When the band of the bend of CH bonded to two C and Mg (mixed with the C-C stretch of CH bonded to two C and Mg; the 2nd highest in wavenumber of 4 such; 2 modes per cell) at the reacting site after the step O-SiMe3* + MgCp2 → O-Mg(C5H5)* + Si(C5H5)Me3 (earlier: SiMe3(NMe2) binds at O-H and loses NMe2 as HNMe2) on alpha-cristobalite SiO2 (101) surface carrying 4.9 × 10¹⁴ single silanols/cm² (1.6 nm² surface cell) is calculated with r2SCAN+rVV10 (remark: not checked against measurements; the product may have lower forms), the IR intensity per cell with the field normal to the surface is 9.1 km/mol.